RhPdBi4 (101) (P4/mmm, No. 123), 15.4 Å thick film; r2SCAN+SOC (remark: doubtful: it includes the strain energy of another functional's geometry); γ_surf: 0.48 J m-2
SrNiCu2 (11-20) (R-3m, No. 166), 8.2 Å thick film; DFT-PBEsol; γ_surf: 1.25 J m-2
CaNi4Sb2 (P42/mnm), (100) surface, 11.3 Å film; DFT (LDA) (remark: doubtful: it includes the strain energy of another functional's geometry); γ_surf: 1.13 J m-2
TiTaMo2 (110) (Cmcm, No. 63), 10.3 Å thick film; r2SCAN+SOC; γ_surf: 2.98 J m-2
MgZnS2 (11-20) (P3m1, No. 156), 5.8 Å thick film; DFT-PBEsol; γ_surf: 0.54 J m-2
Si4C (11-20) (R-3m, No. 166), 7.0 Å thick film; vdW-DF3-opt2 (remark: doubtful: it includes the strain energy of another functional's geometry); γ_surf: 1.16 J m-2
ZrGaSe (100) (P4/nmm, No. 129), 3.7 Å thick film; DFT-PBEsol; γ_surf: 0.93 J m-2
CsTbS2 (R-3m), (11-20) surface, 6.1 Å film; DFT-PBEsol; γ_surf: 0.65 J m-2